Simulation summary

4H-SiC [P6_3mc, hexagonal], C_Si–C_Si, kk configuration on the Si sublattice in 4H, +1 charge state, total spin 1/2, near-C1 symmetry by HSE06 hybrid DFT => net spin on all the C atoms 0.94 electrons, net spin on all the Si atoms 0.07 electrons